{"formula": "Cs₂AgYI₆", "sg": "#225", "xc": "r2SCAN+rVV10", "VB1–VB2 splitting [eV]": 0.00}
{"formula": "CsK3Na2Sb2", "sg": "P3m1", "xc": "r2SCAN+rVV10", "VB1–VB2 splitting [eV]": 0.00}
{"formula": "Rb₄PtSi₂O₇", "sg": "#2", "xc": "r2SCAN meta-GGA", "VB1–VB2 splitting [eV]": 0.13}
{"formula": "PbHg₃F₈", "sg": "#221", "xc": "r2SCAN meta-GGA", "VB1–VB2 splitting [eV]": 1.21}
{"formula": "Sr₂PAt", "sg": "#166", "xc": "r2SCAN+rVV10", "VB1–VB2 splitting [eV]": 0.00}
{"formula": "ZnSn3(P2O7)2", "sg": "P21/c", "xc": "r2SCAN meta-GGA", "VB1–VB2 splitting [eV]": 0.00}
{"formula": "Rb₄As₂O₇", "sg": "#5", "xc": "r2SCAN meta-GGA", "VB1–VB2 splitting [eV]": 0.01}
{"formula": "C₁₂H₁₂N₆O₈", "sg": "#14", "xc": "r2SCAN+rVV10", "VB1–VB2 splitting [eV]": 0.00}
{"formula": "Na2Li3TlBr6", "sg": "C2/m", "xc": "r2SCAN+rVV10", "VB1–VB2 splitting [eV]": 1.08}
{"formula": "KPdHCl₆", "sg": "#2", "xc": "r2SCAN+rVV10", "VB1–VB2 splitting [eV]": 0.15}
{"formula": "CsPrMo₂O₈", "sg": "#49", "xc": "r2SCAN meta-GGA", "VB1–VB2 splitting [eV]": 0.00}
{"formula": "AgGa(SeO₃)₂", "sg": "#62", "xc": "r2SCAN meta-GGA", "VB1–VB2 splitting [eV]": 0.00}
{"formula": "C₁₄H₁₁Br₂Cu₂N₅", "sg": "#2", "xc": "r2SCAN+rVV10", "VB1–VB2 splitting [eV]": 0.00}
{"formula": "DyErAg₂Te₄", "sg": "#35", "xc": "r2SCAN+rVV10", "VB1–VB2 splitting [eV]": 0.15}
{"formula": "TlScSnCl₆", "sg": "#149", "xc": "r2SCAN+rVV10", "VB1–VB2 splitting [eV]": 0.72}
{"formula": "CaP₄", "sg": "#14", "xc": "r2SCAN meta-GGA", "VB1–VB2 splitting [eV]": 0.80}
{"formula": "CaZnSbH", "sg": "#156", "xc": "r2SCAN meta-GGA", "VB1–VB2 splitting [eV]": 0.00}
{"formula": "BiHP4O12", "sg": "P-1", "xc": "r2SCAN meta-GGA", "VB1–VB2 splitting [eV]": 0.01}
{"formula": "K₂SmMoO₄(PO₄)", "sg": "#73", "xc": "r2SCAN meta-GGA", "VB1–VB2 splitting [eV]": 0.00}
{"formula": "CsLiIn₂Cl₈", "sg": "#148", "xc": "r2SCAN+rVV10", "VB1–VB2 splitting [eV]": 0.00}
{"formula": "K₃YV₂O₈", "sg": "#164", "xc": "r2SCAN meta-GGA", "VB1–VB2 splitting [eV]": 0.00}
{"formula": "LaCuSnSeS2", "sg": "Cmcm", "xc": "r2SCAN meta-GGA", "VB1–VB2 splitting [eV]": 0.00}
{"formula": "Mg₂(PO₄)Cl", "sg": "#33", "xc": "r2SCAN meta-GGA", "VB1–VB2 splitting [eV]": 0.00}
{"formula": "ErYCl3", "sg": "C2/m", "xc": "r2SCAN+rVV10", "VB1–VB2 splitting [eV]": 0.24}